Formula & Case & Method & Remark & Result \\
\hline
F at the Σ7 (21-30)[0001] symmetric tilt grain boundary in hcp Ru & substituting for Ru, 1.64 solute atoms per nm² & PBEsol + Landauer transport & the same calculation in r2SCAN missed its lab check on pure metals' clean boundaries & added area-specific resistance vs. the undoped boundary 0.074 fΩ m²; area-normalized resistance 0.654 fΩ m²; mean electron reflection probability 48.9 %; area-normalized Landauer conductance 0.7466 ×10¹⁵ S/m² \\
the Σ27 (115)[1-10] symmetric tilt grain boundary in rock-salt MgO & - & r²SCAN & - & site-to-nucleus distance of the largest interstitial site 3.27 Å \\
amorphous In-Ga-Zn-O (In:Ga:Zn = 2:1:1) & O atom (bonded to 2 In and 2 Ga; 3.09 Å from the defect) at an O vacancy (charge 0; the missing O was bonded to 3 In and 1 Zn; nearest metals In at 1.8 Å, In at 2.0 Å, Zn at 2.1 Å, In at 2.6 Å and Ga at 3.3 Å) & r²SCAN & such values missed their lab check; a learned potential made the glass & ¹⁷O quadrupolar coupling constant C_Q -3.20 MHz; quadrupolar asymmetry parameter η$_{Q}$ 0.29 \\
gaseous dmamp⁺ & singlet, rearranged, cation of: 1-dimethylamino-2-methyl-2-propoxyl radical & ωB97X-D3(BJ) & - & closest C-H distance 1.092 Å; closest C-N distance 1.273 Å; shortest C-C distance 1.530 Å; closest C-O distance 1.430 Å \\